transition-state theory on optB88-vdW//r²SCAN+rVV10 run on clean Cu(111), reaction [C4H7O2]* + HfCl4 → Cl* + [C4H7O2]HfCl3* at a full inhibitor layer of butanoic acid (bound by nPrCOOH → C4H7O2* + ½ H2; 6.1 per nm²), less one molecule per cell,, 1.48 nm² cell, gas at 10 Pa (remark: not checked against measurements; from a constrained structure, not a true saddle; the top may be a constrained point on the way into the layer; with estimated vibrations) finished: log10(k/s⁻¹) from the adsorbed state at 250 °C = 1.9
transition-state theory on optB88-vdW//r²SCAN+rVV10 (no better than guessing on published processes) run on bare Co(0001) versus amorphous SiO2 with 4.1 OH per nm², initial uptake of dicarbonyl(cyclopentadienyl)cobalt with no inhibitor, precursor at 10 Pa (remark: r2SCAN+rVV10 missed its lab check on sticking probabilities; first steps on ideal surfaces, not a film's selectivity; one patch of a glass that a learned potential made; the slab has a lower form; this approach missed its lab check on selectivity; uptake on Co(0001) may be too high; uptake on SiO2 may be too low) finished: log10[uptake rate on Co(0001) / uptake rate on SiO₂] at 150 °C = 14.1, log10[uptake rate on Co(0001) / uptake rate on SiO₂] at 250 °C = 12.3, log10[uptake rate on Co(0001) / uptake rate on SiO₂] at 350 °C = 11.0
RPBE//r²SCAN+rVV10 run on non-crystalline RuO₂ skin on Ru(0001) carrying 3.8 OH groups per nm² (native oxide of ruthenium, modelled), reaction AlMe2(OiPr) → C5H12AlO* + H* (by C-H scission; AlMe2(OiPr) = isopropoxodimethylaluminium), 1.57 nm² cell (remark: r2SCAN+rVV10 missed its lab check on barriers; a structure isn't fully relaxed; its electronic state is in doubt; one patch of a glass that a learned potential made; other bonds change too; the reference surface relaxed to a lower form) finished: transition-state energy relative to the separated reactants = 1.73 eV
r²SCAN+rVV10 run on clean Co(0001), reaction Hf(NMe2)4 → Hf(NMe2)3* + NMe2* (Hf(NMe2)4 = tetrakis(dimethylamido)hafnium) at a full inhibitor layer of butanal (bound by butanal → C4H7O* + ½ H2; 6.1 per nm²), 1.47 nm² cell (remark: not checked against measurements; a structure isn't fully relaxed; from a constrained structure, not a true saddle) finished: transition-state energy relative to the separated reactants = 5.21 eV, reaction barrier from the adsorbed state = 5.78 eV
rev-vdW-DF2//r²SCAN+rVV10 run on bare Mo(110), reaction MoCl5 → MoCl4* + Cl* at a full inhibitor layer of octylphosphonic acid (bound by OctPO3H2 → PC8H18O3* + ½ H2; 5.9 per nm²), 1.54 nm² cell (remark: not checked against measurements; from a constrained structure, not a true saddle) finished: transition-state energy relative to the separated reactants = 7.36 eV
transition-state theory on optB88-vdW//r²SCAN+rVV10 run on hydroxylated monoclinic HfO2(-111), with 2.3 terminal OH and 2.3 bridging OH per nm², reaction O-H* + MoO2Cl2 → O-MoO2Cl* + HCl at a full inhibitor layer of butanethiol (bound by BuSH + OH* → C4H9S* + H2O; 3.8 per nm²), less one molecule per cell,, 1.31 nm² cell, gas at 10 Pa (remark: not checked against measurements; from a constrained structure, not a true saddle; with estimated vibrations) finished: Ea(from adsorbed state, 400 °C) in the Arrhenius rate law = 1.02 eV, log10(k/s⁻¹) from the adsorbed state at 400 °C = 5.3, log10 of the reactive sticking probability at 400 °C = -1.9
r²SCAN+rVV10 run on AlN(0001), with NH2 on three in four of the top Al atoms and NH3 on the rest, carrying the product of Ru(chd)(CO)3 → Ru(chd)(CO)2* + CO, H2 adsorbed, 1.00 nm² cell (remark: the polar slab has an unscreened field) finished: shortest distance from the molecule's H to the surface's Ru = 1.83 angstrom, greatest lengthening of any hydrogen–hydrogen bond in the molecule upon adsorption = 9 %, net Bader charge on the adsorbed molecule = 0.00 e
rev-vdW-DF2//r²SCAN+rVV10 run on bare W(110), reaction HfCp(NMe2)3 → Hf(C5H5)(NMe2)2* + NMe2* (HfCp(NMe2)3 = (cyclopentadienyl)tris(dimethylamido)hafnium) at a full inhibitor layer of (dimethylamino)dimethyl(octyl)silane (bound by SiMe2(nOct)(NMe2) → SiC11H26N* + CH3*; 1.3 per nm²), 1.48 nm² cell (remark: not checked against measurements; the inhibitors move aside, over an unknown barrier) finished: ΔEr for forming the adsorbed products from the non-interacting reactants = 0.78 eV
r²SCAN+rVV10 run on Si(100)-(2×1) with one Si–OH and one Si–H per dimer and all Si–OH sites along the same edge of the row, reaction Si-H* + MoCl5 → Si-MoCl4* + HCl, 1.18 nm² cell finished: length of the new Mo-Si bond in the product = 2.49 angstrom
r²SCAN+rVV10 run on bare cubic TaN(100), distorted, reaction hexyne → C6H10* (in which its C bonds to the surface's N; hexyne = 3-hexyne), 1.54 nm² cell (remark: not checked against measurements; a structure isn't fully relaxed; the ideal slab's distortion is peculiar to this cell) finished: reaction energy from the separated reactants to the adsorbed products, with the surface annealed = -2.33 eV
transition-state theory on r²SCAN+rVV10 run on bare C54-TiSi2(001), H2 adsorbed on a full inhibitor layer of butanethiol (bound by BuSH → C4H9S* + H*; 5.1 per nm²), 1.57 nm² cell, gas at 10 Pa (remark: this method missed its lab check on layers' densities and losses; the slab has a lower form) finished: log10 θeq of the intact molecule at 250 °C, neglecting reactions = -7.1
transition-state theory on r²SCAN+rVV10 run on bare Rh(111), reaction MoCl5 → MoCl4* + Cl* at a full inhibitor layer of (dimethylamino)trimethylsilane (bound by SiMe3(NMe2) → SiC5H14N* + ½ H2; 2.0 per nm²), 0.99 nm² cell, gas at 10 Pa (remark: not checked against measurements; an unconfirmed saddle; r2SCAN+rVV10's magnetism here may be an artefact; the inhibitors move aside, over an unknown barrier; the product can fall back, so it assumes a further step that takes 1 s; with estimated vibrations) finished: common logarithm of the net per-site reaction rate in s⁻¹ at 250 °C, competition from other reactions ignored = -2.9, common logarithm of the net per-site reaction rate in s⁻¹ at 400 °C, competition from other reactions ignored = -2.2, common logarithm of the net per-site reaction rate in s⁻¹ at 550 °C, competition from other reactions ignored = -1.7
transition-state theory on optB88-vdW//r²SCAN+rVV10 run on amorphous SiO2 with 4.1 OH per nm², reaction [C2H3O2]* + Ru(cymene)(chd) → [C2H3O2]Ru(cymene)* + chd (Ru(cymene)(chd) = (1,3-cyclohexadiene)(p-cymene)ruthenium) at a full inhibitor layer of acetic acid (bound by AcOH + OH* → C2H3O2* + H2O; 3.4 per nm²), 1.45 nm² cell, gas at 10 Pa (remark: not checked against measurements; from a constrained structure, not a true saddle; one patch of a glass that a learned potential made; the products lie above the transition state; the slab has a lower form; with estimated vibrations) finished: log10 of the reactive sticking probability at 250 °C = -24.3
optB88-vdW//r²SCAN+rVV10 run on hydroxylated ZrO₂(1̄11) in the monoclinic phase, with 4.5 bridging OH/nm², tetrakis(dimethylamido)zirconium adsorbed on a full inhibitor layer of acetic acid (bound by AcOH + OH* → C2H3O2* + H2O; 4.5 per nm²), 1.33 nm² cell (remark: not checked against measurements) finished: ΔE_ads for the molecularly adsorbed state (negative = stable) = -1.19 eV
transition-state theory on rev-vdW-DF2//r²SCAN+rVV10 run on amorphous Si₃N₄ with surface densities of 4.3 NH₂ and 4.3 NH per nm², reaction N-H* + HfCl4 → N-HfCl3* + HCl at a full inhibitor layer of octylphosphonic acid (bound by OctPO3H2 + NH2* → PC8H18O3* + NH3; 4.3 per nm²), 1.16 nm² cell, gas at 10 Pa (remark: not checked against measurements; from a constrained structure, not a true saddle; its edge-sharing tetrahedra may be unusually reactive; one patch of a glass that a learned potential made; the final products' energy is unknown; the slab has a lower form; with estimated vibrations) finished: common logarithm of the net per-site reaction rate in s⁻¹ at 150 °C, competition from other reactions ignored = -44.0, common logarithm of the net per-site reaction rate in s⁻¹ at 250 °C, competition from other reactions ignored = -36.0, common logarithm of the net per-site reaction rate in s⁻¹ at 350 °C, competition from other reactions ignored = -30.5
transition-state theory on optB88-vdW//r²SCAN+rVV10 run on clean Ru(0001), reaction Hf(NMe2)4 → Hf(NMe2)3* + NMe2* (Hf(NMe2)4 = tetrakis(dimethylamido)hafnium) at a full inhibitor layer of phenol (bound by phenol → C6H5O* + ½ H2; 2.5 per nm²), less one molecule per cell,, 1.57 nm² cell, gas at 10 Pa (remark: not checked against measurements; the inhibitors move aside, over an unknown barrier; with estimated vibrations) finished: log10(k/s⁻¹) from the adsorbed state at 250 °C = 0.1
RPBE//r²SCAN+rVV10 run on clean Pt(111), reaction Hf(OiPr)4 → Hf(OiPr)3* + OiPr* (Hf(OiPr)4 = tetraisopropoxohafnium), 1.67 nm² cell (remark: r2SCAN+rVV10 missed its lab check on barriers; its electronic state is in doubt; the saddle may be that of another motion) finished: reaction barrier from the adsorbed state = 0.62 eV, transition-state energy relative to the separated reactants = 1.75 eV
transition-state theory on HSE06-D3(BJ)//r²SCAN+rVV10 run on amorphous WO₃ with 4.1 OH·nm⁻² representing the native oxide on tungsten, following the surface reaction O-H* + MoOF₄ → O-MoOF₃* + HF, H2 adsorbed, 1.46 nm² cell (remark: not checked against measurements; one patch of a glass that a learned potential made; the precursor's own reaction is doubtful) finished: log10 of the molecular desorption rate constant in s⁻¹ at 250 °C = 13.0, log10 of the molecular desorption rate constant in s⁻¹ at 350 °C = 12.9, log10 of the molecular desorption rate constant in s⁻¹ at 450 °C = 12.8
optB88-vdW//r²SCAN+rVV10 run on bare TiN(100), reaction [C6H6N]* + Mo(CO)6 → [C6H6N]Mo(CO)5* + CO at a full inhibitor layer of aniline (bound by aniline → C6H6N* + ½ H2; 4.5 per nm²), less one molecule per cell,, 1.78 nm² cell (remark: not checked against measurements) finished: transition-state energy relative to the separated reactants = 0.76 eV, ΔEr for forming the adsorbed products from the non-interacting reactants = 0.33 eV, E(separated products) − E(separated reactants) = 0.50 eV
transition-state theory on optB88-vdW//r²SCAN+rVV10 run on hydroxylated wurtzite ZnO(0001), with 5.6 bridging OH per nm², reaction Ru(EtCp)2 → Ru(EtCp)* + EtCp* (Ru(EtCp)2 = bis(ethylcyclopentadienyl)ruthenium), 1.08 nm² cell, gas at 10 Pa (remark: r2SCAN+rVV10 missed its lab check on sticking probabilities; crowded by its periodic images; the polar slab has an unscreened field; the saddle covers only part of the step) finished: Ea(from adsorbed state, 250 °C) in the Arrhenius rate law = 1.49 eV, log10(k/s⁻¹) from the adsorbed state at 250 °C = -1.3, log10 of the backward rate constant (s⁻¹) at 250 °C = 1.6, log10 of the site-normalised forward rate (s⁻¹) at 250 °C, reverse step neglected = -4.2
transition-state theory on r²SCAN+rVV10 (no better than guessing on published processes) run on Si0.5Ge0.5(100), with OH on each dimer's Si and H on its Ge, on alternate sides of the row versus amorphous SiO2 with 4.1 OH per nm², initial uptake of MoOCl4 with no inhibitor, precursor at 10 Pa (remark: this method missed its lab check on sticking probabilities; first steps on ideal surfaces, not a film's selectivity; one patch of a glass that a learned potential made; the slab has a lower form; this approach missed its lab check on selectivity) finished: log10 uptake-rate selectivity of hydroxylated SiGe over SiO₂ at 250 °C = 1.2, log10 uptake-rate selectivity of hydroxylated SiGe over SiO₂ at 400 °C = 1.8, log10 uptake-rate selectivity of hydroxylated SiGe over SiO₂ at 550 °C = 2.2
HSE06-D3(BJ)//r²SCAN+rVV10 run on a-InGaZnO₄ with an OH site density of 6.9 sites/nm², reaction HfCp(NMe2)3 → Hf(C5H5)(NMe2)2* + NMe2* (with further changes of bonds; HfCp(NMe2)3 = (cyclopentadienyl)tris(dimethylamido)hafnium), 1.16 nm² cell (remark: not checked against measurements; one patch of a glass that a learned potential made; other bonds change too; the slab has a lower form) finished: ΔEr for forming the adsorbed products from the non-interacting reactants = -1.36 eV
r²SCAN+rVV10 run on Cu₂O(100), 5.6 bridging OH per nm², as native-oxide model for Cu, with O-MoOCl₃* from MoOCl₄ + O-H* → O-MoOCl₃* + HCl, reaction MoOCl3* + H2 → MoHCl3(OH)*, 1.43 nm² cell (remark: not checked against measurements; the precursor's own reaction is doubtful) finished: reaction barrier from the adsorbed state = 1.59 eV, transition-state energy relative to the separated reactants = 1.49 eV, ΔEr for forming the adsorbed products from the non-interacting reactants = 0.66 eV
r²SCAN+rVV10 run on amorphous Al2O3 with 7.2 OH per nm², carrying the product of O-H* + Ru(EtCp)(NC4H4) → O-Ru(EtCp)* + pyrrole, H2 adsorbed, 1.11 nm² cell (remark: not checked against measurements; one patch of a glass that a learned potential made; the precursor's own reaction is doubtful; the reference surface relaxed to a lower form; the slab has a lower form) finished: ΔE_ads for the molecularly adsorbed state (negative = stable) = -0.30 eV
transition-state theory on r²SCAN+rVV10 (no better than guessing on published processes) run on bare Mo(110) versus dried amorphous SiO2, with strained, exposed Si and 1.4 free OH per nm², initial uptake of bis(ethylbenzene)molybdenum with no inhibitor, precursor at 10 Pa (remark: this method missed its lab check on sticking probabilities; first steps on ideal surfaces, not a film's selectivity; one patch of a glass that a learned potential made; the slab has a lower form; this approach missed its lab check on selectivity; uptake on Mo(110) may be too high; uptake on dried SiO2 may be too low) finished: log10 of the uptake rate on Mo(110) over that on dried SiO2 (150 °C) = 8.1, log10 of the uptake rate on Mo(110) over that on dried SiO2 (250 °C) = 7.5, log10 of the uptake rate on Mo(110) over that on dried SiO2 (350 °C) = 7.1